SnGe2SiO8 in Cmmm, -1.6% uniaxial strain along [010] | r2SCAN meta-GGA | directionally averaged hole effective mass (harmonic mean): 1.380 m_0 | energy difference ΔE with respect to the unstrained lattice: 3.891 meV per atom | σ (uniaxial, tension positive): -7.888 GPa
MgCu2SnS4 in P-42m | rSCAN | directionally averaged hole effective mass (harmonic mean): 0.467 m_0